Calculated properties

compound  symmetry  method  energy of formation [eV/atom]
Cs2CeO3  No. 36  r2SCAN  -2.52
FeIr2Al8  Immm  r2SCAN  -0.57